Calculated properties

| crystal | method | remark | result |
|---|---|---|---|
| ZnSiO3(110) with a ScTaO4(010) overlayer | r2SCAN+rVV10 with HSE06 band edges | - | valence band offset Ev(ScTaO4) − Ev(ZnSiO3) 0.42 eV; conduction band offset Ec(ScTaO4) − Ec(ZnSiO3) 0.67 eV |
| Ta2O5(100) with an Y3GaO6(110) overlayer | r2SCAN+rVV10 with HSE06 band edges | - | valence band offset Ev(Y3GaO6) − Ev(Ta2O5) 1.09 eV; conduction band offset Ec(Y3GaO6) − Ec(Ta2O5) 1.84 eV |
| CaMg2As2(0001) with a Bi2Ti4O11(100) overlayer | r2SCAN+rVV10 with HSE06 band edges | - | valence band offset Ev(Bi2Ti4O11) − Ev(CaMg2As2) -2.98 eV; conduction band offset Ec(Bi2Ti4O11) − Ec(CaMg2As2) -1.27 eV |
| R-3m CdCN2(11-20) on P-3m1 MgCl2(0001) | r2SCAN+rVV10 with HSE06 band edges | - | valence band offset Ev(CdCN2) − Ev(MgCl2) 3.83 eV; conduction band offset Ec(CdCN2) − Ec(MgCl2) 0.43 eV |
| InVO4(011) with an AlInN2(100) [wurtzite (11-20)] overlayer | r2SCAN+rVV10 with HSE06 band edges | - | valence band offset Ev(AlInN2) − Ev(InVO4) 1.08 eV; conduction band offset Ec(AlInN2) − Ec(InVO4) -1.06 eV |
| Pmc21 ScAlN2(110) [wurtzite (10-10)] on P21/c La2SiO5(100) | r2SCAN+rVV10 with HSE06 band edges | - | valence band offset Ev(ScAlN2) − Ev(La2SiO5) 1.56 eV; conduction band offset Ec(ScAlN2) − Ec(La2SiO5) -0.47 eV |
| Gd2Ti2O7(110) with a SrGd2O4(001) overlayer | r2SCAN+rVV10 with HSE06 band edges | 4f levels left out | valence band offset Ev(SrGd2O4) − Ev(Gd2Ti2O7) 0.53 eV; conduction band offset Ec(SrGd2O4) − Ec(Gd2Ti2O7) 1.13 eV |
| MgTa2O6(100) with an Ag2BaGeS4(001) overlayer | r2SCAN+rVV10 with HSE06 band edges | - | valence band offset Ev(Ag2BaGeS4) − Ev(MgTa2O6) 2.57 eV; conduction band offset Ec(Ag2BaGeS4) − Ec(MgTa2O6) -0.25 eV |
| BeAl2O4(101) with a HfO2(010) [Pbca] overlayer | r2SCAN+rVV10 with HSE06 band edges | - | valence band offset Ev(HfO2) − Ev(BeAl2O4) 0.22 eV; conduction band offset Ec(HfO2) − Ec(BeAl2O4) -2.18 eV |
| Rb2HgO2(001) with a FeGa3(001) overlayer | r2SCAN+rVV10 with HSE06 band edges | - | valence band offset Ev(FeGa3) − Ev(Rb2HgO2) 2.59 eV; conduction band offset Ec(FeGa3) − Ec(Rb2HgO2) 0.12 eV |
| HfGeO4(001) with a Cr2O3(10-11) overlayer | r2SCAN+rVV10 with HSE06 band edges | - | valence band offset Ev(Cr2O3) − Ev(HfGeO4) 1.73 eV; conduction band offset Ec(Cr2O3) − Ec(HfGeO4) 0.03 eV |
| AlGaAs2(112) [zincblende (110)] with a Ga2AsP(112) [zincblende (110)] overlayer, fit 3 | r2SCAN+rVV10 with HSE06 band edges | not checked against measurements | valence band offset Ev(Ga2AsP) − Ev(AlGaAs2) 0.08 eV; conduction band offset Ec(Ga2AsP) − Ec(AlGaAs2) 0.09 eV |
| cubic ZnS(110) with a Bi2Sn2O7(110) overlayer | r2SCAN+rVV10 with HSE06 band edges | - | valence band offset Ev(Bi2Sn2O7) − Ev(ZnS) -1.10 eV |
| AlAs(100) with an AlInP2(001) [zincblende (100)] overlayer, fit 2 | r2SCAN+rVV10 with dielectric-dependent hybrid r2SCAN band edges | not checked against measurements | valence band offset Ev(AlInP2) − Ev(AlAs) -0.08 eV; conduction band offset Ec(AlInP2) − Ec(AlAs) 0.05 eV |
| PbZrO3(001) with a BaZrO3(100) overlayer | r2SCAN+rVV10 with HSE06 band edges | - | valence band offset Ev(BaZrO3) − Ev(PbZrO3) -0.60 eV; conduction band offset Ec(BaZrO3) − Ec(PbZrO3) 0.55 eV |
| C2/c ZnSiO3(110) on I41/a SrZnF4(101) | r2SCAN+rVV10 with HSE06 band edges | - | valence band offset Ev(ZnSiO3) − Ev(SrZnF4) 2.16 eV; conduction band offset Ec(ZnSiO3) − Ec(SrZnF4) 0.05 eV |